- AgCuSn (space group I4mm, #107): r²SCAN second-order elastic constant C$_{33}$ 155.6 GPa, second-order elastic constant C$_{44}$ 31.18 GPa, polycrystalline Poisson's ratio ν (Hill average) 0.437
- Cu$_2$CrBr$_6$ (space group R$\bar{3}$, #148), same cell size and shape as Cu$_2$MoBr$_6$: GGA-PBEsol net magnetic moment μ 0.36 μB/atom
- Ga$_5$P$_2$As$_2$Sb (space group R3m, #160), biaxially strained by +0.5% in the (10$\bar{1}$0) plane: PBEsol0+SOC mean atomic volume 22.5 Å^3/atom
- Nb2OsNiSn2 (space group I-42d): GGA-PBEsol (remark: without LO-TO splitting) highest optical phonon frequency at Γ 253 cm⁻¹
- TiMn$_2$O$_6$ (space group P$\bar{3}$1m, #162): SevenNet-0 (machine-learned potential) (remark: not the ground state; without LO-TO splitting) highest optical phonon frequency at Γ 665 cm⁻¹
- MgTi2B6 (space group P6/mmm): HSE formation energy from the elements -0.76 eV per atom
- CaIn$_4$Bi$_2$ (space group C2/m, #12): N12 formation energy from the elements -0.20 eV per atom
- CaCu$_2$SiS$_4$ (space group I$\bar{4}$2m, #121): r2SCAN+D4 (remark: without LO-TO splitting) highest optical phonon frequency at Γ 524 cm⁻¹